{"compound": "SiC", "space_group": "P6₃mc, No. 186", "system": "interstitial He at the core of the basal 30° Shockley partial dislocation with Si core atoms, 4H polytype, Burgers vector 1/3⟨1-100⟩, line along ⟨11-20⟩, glide plane (0001), core structure: glide set, with its core atoms paired along the line, one defect per 12.3 Å of line", "method": "dielectric-dependent r2SCAN hybrid on r2SCAN geometries", "remark": "the same calculation in r2SCAN missed its lab check in Si", "defect–dislocation interaction energy at defect charge q = 0, with attraction counted as positive [eV]": 0.62}
{"compound": "AlAs", "space_group": "F4̄3m, No. 216", "system": "Mn substituting for Al at the As core of a 90° Shockley partial, Burgers vector 1/6⟨112⟩, line along ⟨110⟩, glide plane (111), core structure: glide set, with the double-period reconstruction, one defect per 16.1 Å of line", "method": "HSE06 on r2SCAN geometries", "remark": "the same calculation in r2SCAN missed its lab check in Si; includes the potential of a charged line, which depends on the cell", "segregation energy to the dislocation with EF at VBM + 0.77 eV, sign chosen so that positive means attraction [eV]": 0.83, "segregation energy to the dislocation with EF at VBM + 1.45 eV, sign chosen so that positive means attraction [eV]": 0.83}
{"compound": "InP", "space_group": "F4̄3m, No. 216", "system": "Mn substituting for In at the P core of a 90° Shockley partial, Burgers vector 1/6⟨112⟩, line along ⟨110⟩, glide plane (111), core structure: glide set, with the double-period reconstruction, one defect per 16.7 Å of line", "method": "r2SCAN", "remark": "this method missed its lab check in Si; includes the potential of a charged line, which depends on the cell", "segregation energy to the dislocation with EF at VBM + 0.49 eV, sign chosen so that positive means attraction [eV]": 0.52, "segregation energy to the dislocation with EF at VBM + 1.03 eV, sign chosen so that positive means attraction [eV]": 0.52}
{"compound": "AlN", "space_group": "P6₃mc, No. 186", "system": "interstitial C at the ⟨a+c⟩ mixed TD, b = 1/3⟨11-23⟩, line direction [0001], slip plane (11̄00), lowest-energy core found, one defect every 10.0 Å along the line", "method": "r2SCAN", "remark": "this method missed its lab check in Si; may not be converged with the cell's size", "defect–dislocation interaction energy at defect charge q = 0, with attraction counted as positive [eV]": 4.69, "defect–dislocation interaction energy at defect charge q = +2, with attraction counted as positive [eV]": 5.41, "defect–dislocation interaction energy at defect charge q = +1, with attraction counted as positive [eV]": 4.66, "defect–dislocation interaction energy at defect charge q = -1, with attraction counted as positive [eV]": 5.45, "defect–dislocation interaction energy at defect charge q = -2, with attraction counted as positive [eV]": 6.11}
{"compound": "GaP", "space_group": "F-43m", "system": "In on Ga's site at the Ga core of the perfect 60° dislocation, Burgers vector 1/2⟨110⟩, line along ⟨110⟩, glide plane (111), core structure: glide set, with a 5/7 ring and a single period, one defect per 15.4 Å of line", "method": "HSE06 on r2SCAN geometries", "remark": "the same calculation in r2SCAN missed its lab check in Si", "segregation energy to the dislocation with EF at VBM + 0.28 eV, sign chosen so that positive means attraction [eV]": 0.40, "segregation energy to the dislocation with EF at VBM + 1.51 eV, sign chosen so that positive means attraction [eV]": 0.45}
{"compound": "Si", "space_group": "Fd3̄m, No. 227", "system": "Ca_i at the 90° Shockley partial, Burgers vector 1/6⟨112⟩, line along ⟨110⟩, glide plane (111), core structure: glide set, with the double-period reconstruction, one defect per 15.4 Å of line", "method": "r2SCAN", "remark": "this method missed its lab check", "defect–dislocation interaction energy at defect charge q = +2, with attraction counted as positive [eV]": 2.08, "defect–dislocation interaction energy at defect charge q = +1, with attraction counted as positive [eV]": 2.13}